Computed values

1. gas-phase dissociative ionization e⁻ + TeH(SMe) → TeH + SMe⁺ + 2 e⁻: ωB97M-V//ωB97X-D3(BJ) (remark: not checked against measurements) minimum energy thermochemically required for the reaction at 0 K 11.20 eV